Ba8Sr6Ir in R-3, No. 148 by r²SCAN (remark: metallic, and in good metals electrons carry most of the heat) => ratio of bulk modulus to shear modulus 1.85, longitudinal speed of sound 2.30 km s⁻¹, transverse sound velocity 1.29 km s⁻¹, mean sound speed 1.44 km s⁻¹, Debye temperature 110 K, κL,min 0.18 W m⁻¹ K⁻¹
LaMg9Rh2 in I41/amd, No. 141 by r²SCAN => real part of the dielectric constant at a wavelength of 633 nm -9.3, Im(ε) at 633 nm 17